DFT results

## aqueous-phase silicon–nitrogen bond hydrolysis assisted by NH3 in silicon nitride modeled as the Si(NHSiH3)F2-NHSiH3 cluster, 3 additional explicit water molecules, 1 M etchant, associative mechanism
ωB97M-V/SMD//B3LYP-D4 results
remark: this method missed its lab check
ΔG of the product complex vs. separated reactants (25 °C): -42.6 kJ/mol

## amorphous gallium zinc oxide with an atomic Ga:Zn ratio of 2:1, O atom (bonded to 1 Ga and 2 Zn; 2.10 Å from the defect) at an O vacancy with one H 3.6 Å away (charge -1; as H on metal; the missing O was bonded to 2 Ga and 1 Zn; the metals nearest to the vacant site are Ga at 1.5 Å, Ga at 1.6 Å, Zn at 2.1 Å, Ga at 3.2 Å and Ga at 3.2 Å)
r²SCAN results
remark: not checked against measurements; a learned potential made the glass; metals trap two of the electrons; includes a lasting rearrangement of the glass; without the cell's charged background, about 0.2 eV higher per unit of positive charge; with the core hole its sign may differ
initial-state O 1s core-level shift (CLS) from the mean O binding energy in the defect-free film: -1.12 eV
initial-state chemical shift of the O 1s XPS binding energy from the same atom's defect-free value: 0.26 eV

## amorphous gallium zinc oxide with an atomic Ga:Zn ratio of 1:2, Zn atom (neighbours O at 1.96, 2.07 and 2.09 Å; H at 1.82 Å; nearest metal Zn at 2.66 Å; 1.48 Å from the defect) at an O vacancy holding one H (charge 0; as H on metal; the missing O was bonded to 4 Zn; nearest metals Zn at 1.5 Å, Zn at 1.6 Å, Zn at 1.8 Å, Zn at 2.4 Å and Zn at 3.5 Å)
r²SCAN results
remark: a learned potential made the glass; this form is never the stable one in HSE06
s-orbital spin population in the atom's PAW sphere: 0.017 electrons
p-electron spin moment of the atom within its PAW sphere: 0.033 electrons
on-site d spin population (PAW sphere): 0.026 electrons

## non-crystalline In–Ga–Zn oxide with [In]:[Ga]:[Zn] = 3:2:1, O atom (bonded to 2 In and 2 Zn; 3.80 Å from the defect) at an O vacancy (charge 0; the missing O was bonded to 2 In, 1 Ga and 1 Zn; nearest metals In at 1.7 Å, Ga at 1.8 Å, Zn at 2.2 Å, In at 2.4 Å and In at 3.4 Å)
HSE06 on r2SCAN geometries results
remark: such values missed their lab check; a learned potential made the glass
¹⁷O quadrupolar coupling constant C_Q: -1.81 MHz

## octafluorocyclobutane adsorbed on bare AlN(10-10), coverage 1.08 per nm², intact
r2SCAN+rVV10 results
remark: not checked against measurements
adsorption energy E_ads (negative = exothermic): -0.62 eV

## SiO2(101) surface (α-cristobalite) bearing 4.9 OH/nm² as single silanols, reaction O-W(NtBu)2(NMe2)* + OH → O-W(NtBu)2(OH)* + NMe2 (ligand's substitution by a radical; following O-H* + W(NtBu)2(NMe2)2 → O-W(NtBu)2(NMe2)* + HNMe2; the grafted W is bonded to one O of the surface), 1.63 nm² surface cell
rev-vdW-DF2//r2SCAN+rVV10 results
remark: not checked against measurements
energy of the separated products relative to the separated reactants: -1.10 eV
overall reaction energy at the best site found, separated reactants to separated products: -1.17 eV
energy of reaction from isolated reactants to adsorbed products, before any product desorbs: -1.76 eV
energy needed to release the adsorbed product into the gas phase: 0.67 eV

## Ti(N(CH3)2)4 adsorbed on Si-terminated C54-TiSi2(111) precovered with 13.2 H per nm², 1.82 nm² cell
rev-vdW-DF2 results
remark: this method missed its lab check on clean surfaces; the surface itself rearranges; the layer rearranges into a lower form than its reference; the layer has a lower arrangement that the search missed; the search may have missed a lower arrangement of the layer; may include a further rebuilding of the surface
E_ads (negative if bound): -1.61 eV

## non-crystalline In–Ga–Zn oxide with [In]:[Ga]:[Zn] = 2:1:3, O atom (bonded to 2 In, 1 Ga and 1 Zn at 1.88 to 2.23 Å), non-defective cell, melt-quench realization 5
r2SCAN with semicore states results
remark: such values missed their lab check; a learned potential made the glass
¹⁷O quadrupolar coupling constant C_Q: -1.81 MHz

## ferroelectric strontium bismuth tantalate, Gd substitutional on Ta
HSE results
nearest-neighbor Gd-O distance (charge state 0): 2.17 Å
displacement of Gd from the lattice site in charge state 0: 0.32 Å
nearest-neighbor Gd-O distance (charge state -2): 2.16 Å
displacement of Gd from the lattice site in charge state -2: 0.16 Å

## zinc blende cadmium telluride in F-43m, No. 216, Ge substitutional on Te
r2SCAN+rVV10 with HSE06 band edges + a polaron self-interaction correction results
remark: spin-orbit coupling matters here, and is left out; may be too deep
trap level E_t − E_v (2-/-): 1.31 eV
trap depth E_c − E_t (2-/-): 0.26 eV

## reaction [Zr(OH)4(H2O)2] + C6H15NO3 ⇌ [Zr(C6H12NO3)(OH)(H2O)] + 4 H2O in aqueous solution, ligand, in any protonation state: triethanolamine
PBE0-D3(BJ)/SMD//B3LYP-D4 with no outer waters results
remark: not checked against measurements, and ωB97M-V/SMD's mean absolute error on binding constants is 9.3 log units
log_10 K (25 °C): 8.8

## wz-ZnO with a cation-site Cd concentration of 25%, (0001) film, 0% epitaxial strain, one Zn36Cd12O48 SQS supercell
DFT-LDA results
remark: not checked against measurements; the gap is narrow, which makes responses unsure
static relative permittivity ε_r normal to c at constant strain: 11.27
static dielectric tensor component ε_33 at fixed strain: 11.80

## CH3NC(CH3)NCH2(ads) → CH3NC(CH3)NCH(ads) + H(ads) on CoSi2(110) with mixed Co/Si termination
RPBE//rev-vdW-DF2 results
remark: not checked against measurements
ΔE of reaction with adsorbates at infinite separation: 0.68 eV

## Nb diffusion along the Σ7 (321)[-111] symmetric tilt grain boundary in bcc Mo
r²SCAN results
remark: this method missed its lab check; may depend on the cell's width
activation energy difference relative to bulk diffusion, along the easiest direction: -1.31 eV
ΔQ + E_seg for the direction of lowest activation energy, with ΔQ = Q_gb − Q_bulk: -1.58 eV

## bulk ZnO (P63mc) in which molybdenum occupies 6.25% of the zinc positions (impurity density 2.6×10²¹ cm⁻³), neutral dopant array, unrelaxed cell (undoped r2SCAN lattice), site symmetry m, SOC off
r²SCAN results
remark: the same calculation in HSE06 missed its lab check; another form is close in energy, and other methods may prefer it
Burstein–Moss shift ΔE_BM (undoped host, rigid bands, same electron concentration): 1.998 eV
rigid-band electron optical effective mass of the undoped host at equal carrier density: 0.584 m₀
unscreened plasma energy of the undoped host in the rigid-band approximation at the same electron concentration: 2.50 eV

## non-crystalline In–Ga–Zn oxide with [In]:[Ga]:[Zn] = 5:1:6, In atom (neighbours O at 2.08, 2.11, 2.24, 2.26, 2.27 and 2.29 Å; nearest metal In at 3.07 Å; 2.6 Å from the defect) at interstitial H (charge +1; as a hydroxyl; nearest metals In at 2.4 Å, Zn at 2.5 Å, In at 2.6 Å, In at 2.7 Å and In at 3.0 Å)
r²SCAN results
remark: not checked against measurements; a learned potential made the glass; without the cell's charged background, about 0.2 eV higher per unit of positive charge; with the core hole its sign may differ
initial-state In 1s core-level shift (CLS) from the mean In binding energy in the defect-free film: 0.30 eV
initial-state chemical shift of the In 1s XPS binding energy from the same atom's defect-free value: 0.34 eV

## wurtzite GaN in P63mc, interstitial Rh, charge 0, spin 1/2, about C1 symmetry, nucleus: Ga with 4 N at 1.91 to 1.95 Å, 4.16 Å from the atom with the most spin
HSE results
nuclear quadrupole coupling constant (NQCC) of gallium-69: -4.11 MHz
η_Q: 0.46
Voronoi atomic spin population ρ: 0.009 electrons
s-orbital spin population in the atom's PAW sphere: 0.004 electrons
atomic p spin population ρ_p (PAW sphere): 0.006 electrons
integrated d spin density inside the atomic PAW sphere: 0.002 electrons

## HCHO(ad) → HCO(ad) + H(ad) on Cp/Rh(111) (Cp precoverage 1.9 × 10¹⁴ cm⁻²), surface cell area 1.57 nm²
harmonic transition-state theory on RPBE//rev-vdW-DF2 results
base-10 logarithm of the forward reaction rate constant in s⁻¹ at 200 °C: 12.8
base-10 logarithm of the forward reaction rate constant in s⁻¹ at 300 °C: 12.8
base-10 logarithm of the forward reaction rate constant in s⁻¹ at 400 °C: 12.9
common logarithm of the rate constant of the back reaction in s⁻¹ per site, at 300 °C and unit coverages: 7.6

## monoclinic gallium oxide, Mo substitutional on Ga, charge 0, spin 3/2, on the Ga site with 6 O at a mean 2.00 Å, about Cs symmetry, nucleus: Mo with 6 O at 2.06 to 2.13 Å, part of the defect and with the most spin
r2SCAN on HSE06 geometries results
Voronoi atomic spin population ρ: 2.417 electrons

## O vacancy with added H near the amorphous HfO2/amorphous Al2O3 interface, 0.1 Å into the a-Al2O3 from interface 1
HISS results
remark: one site in one model; shallow levels aren't counted; the passivant doesn't stay bonded at the defect; the defect moves or rebonds away from this site; its depth differs with its charge
preferred charge state for a Fermi level at the valence band top of amorphous HfO2: 4 e

## single adsorbed gold atom on (0001)-oriented ruthenium strained 1.5% in biaxial tension
GGA-PBEsol results
remark: the same calculation in r2SCAN+rVV10 missed its lab check on metal adatoms
E_b of the adatom relative to the free atom (negative = bound): -3.721 eV

## the gas-phase ligand exchange CoCl2 + Al(N(CH3)2)3 → Co(N(CH3)2)Cl + Al(N(CH3)2)2Cl
transition-state theory with Eckart tunneling on PW6B95-D3(BJ)//ωB97X-D3(BJ) results
remark: not checked against measurements; in ωB97M-V at 300 °C it's limited by collisions, so only an upper bound; part of the path wasn't followed, so the barrier may be higher; overstated, as the saddle lies below the reactants; the pair may be trapped as a complex
log10 of the bimolecular rate constant in cm³/(molecule·s) at 100 °C (high-pressure limit): -9.6
log10 of the bimolecular rate constant in cm³/(molecule·s) at 200 °C (high-pressure limit): -9.5
log10 of the bimolecular rate constant in cm³/(molecule·s) at 300 °C (high-pressure limit): -9.5
log10 of the bimolecular rate constant in cm³/(molecule·s) at 400 °C (high-pressure limit): -9.5

## amorphous In-Ga-Zn oxide (In:Ga:Zn = 1:1:2), Ga atom (bonded to 4 O; 3.99 Å from the defect) at an O vacancy holding one H (charge +1; as H on metal; the missing O was bonded to 2 Ga and 1 Zn; nearest metals Ga at 1.7 Å, Zn at 2.1 Å, Ga at 2.4 Å, Zn at 3.5 Å and Zn at 3.6 Å)
HSE06 on r2SCAN geometries results
remark: such values missed their lab check; a learned potential made the glass; the sign means little, as η is near 1
C_Q (e²qQ/h) of ⁷¹Ga: 8.5 MHz

## α-alumina, defect pair of a Ca substitutional on Al and a La substitutional on Al, charge 0, spin 1/2, about C1 symmetry, nucleus: O with 4 Al at 1.84 to 1.98 Å, 2.74 Å from the atom with the most spin
PBEsol on HSE06 geometries results
isotropic hyperfine parameter a for ¹⁷O: -2.49 MHz
¹⁷O anisotropic hfi parameter (A∥ − a)/2: -4.24 MHz
electric quadrupole interaction constant eQV_zz/h of O-17: 2.07 MHz
Voronoi atomic spin population ρ: 0.025 electrons

## amorphous indium gallium oxide with an atomic In:Ga ratio of 1:5, O atom (of a hydroxyl; neighbours Ga at 1.93 Å (which has 4 O), Ga at 2.03 Å (5 O), In at 2.46 Å (6 O); H at 0.997 Å; 1.0 Å from the defect) at interstitial H (charge +1; as a hydroxyl; nearest metals Ga at 2.5 Å, In at 2.6 Å, Ga at 2.6 Å, Ga at 2.7 Å and In at 2.8 Å)
LAK ΔSCF on r2SCAN geometries results
remark: a learned potential made the glass; without the cell's charged background, about 0.2 eV higher per unit of positive charge
E_B(O 1s) − ⟨E_B(O 1s, defect-free film)⟩: 2.01 eV

## Pca2₁ ZrO2 with Sc on 6.25% and Mo on 3.12% of the cation sites, 0 GPa, one Zr29Sc2MoO64 quasirandom supercell, spatially uniform +P to −P switching, cross-plane oxygen motion through Pbcm
r2SCAN+rVV10 results
remark: this method missed its lab check; real films switch at far lower fields
intrinsic coercive field from the maximum slope of the switching path, forward: 13.7 MV/cm
intrinsic coercive field for backward switching, from the steepest slope of the energy path: 13.7 MV/cm

## M-phase (P21/c) Hf0.5Zr0.5O2 (-111) film with 6 layers of metal ions and vacuum on both sides, Hf and Zr in alternate planes, with 2 H2O taken up on each face, doped with 1 Ge for Hf per 44 Å² cell, dopants in the second cation layer at the face with the higher vacuum level before doping
one-shot HSE06 on r2SCAN+rVV10 orbitals and geometries results
remark: the same calculation in r2SCAN+rVV10 missed its lab check
Ge segregation energy relative to the film center, negative when favorable: -0.121 eV per Ge

## fluorinated monoclinic ZrO2(-111) surface at a F coverage of 18.0 nm⁻², reaction Zr(CO)* + 4 F* → Zr vacancy + ZrF4(CO)(g) at a top Zr atom (originally bonded to 6 F; already out on the surface, 6.4 Å from its lattice site), for a reconstructed variant of the surface, lateral cell area 1.33 nm²
r2SCAN+rVV10 results
remark: not checked against measurements; a state may be metastable; the surface has many rebuilt forms, and lower ones may exist; the surface is metastable, as it has a lower form
energy required for desorption of the etch product: 2.77 eV

## the gas-phase abstraction Mo((CH3)3CN)2Cl2 + CH3 → Mo((CH3)3CN)2Cl + CH3Cl
r2SCAN-D4//ωB97X-D3(BJ) results
remark: the same calculation in ωB97M-V missed its lab check on transition metals' reaction enthalpies
ΔH_r(T = 298 K): 87.1 kJ/mol

## a single C adatom on Ag(110)
GGA-PBEsol results
remark: the same calculation in r2SCAN+rVV10 missed its lab check on barriers; the adatom is metastable, as it's lower once it enters or rearranges the surface
minimum activation energy for surface diffusion by hopping: 0.224 eV

## 4H-SiC in P63mc, C on Si's site next to Mg on Si's site, on the hexagonal site of Si and the quasi-cubic site of Si, net spin 3 μB at charge +1 and 2 μB at charge 0
r2SCAN + one-dimensional multiphonon theory with HSE06 coupling results
remark: the spin is unsure; such values missed their lab check badly, and real capture can be far faster
hole-capture cross section of the 0 charge state at 300 K, direct multiphonon process: 5.8e-16 cm²

## isolated Fe adatom on W(100)
transition-state theory on PBEsol with r2SCAN+rVV10's prefactor results
remark: the same calculation in r2SCAN+rVV10 missed its lab check on barriers
per-path rate constant for hopping in the direction with the second-lowest barrier at 25 °C: 3.1e-12 s⁻¹
per-path rate constant for hopping in the direction with the second-lowest barrier at 100 °C: 2.2e-07 s⁻¹
per-path rate constant for hopping in the direction with the second-lowest barrier at 250 °C: 0.075 s⁻¹
per-path rate constant for hopping in the direction with the second-lowest barrier at 400 °C: 87 s⁻¹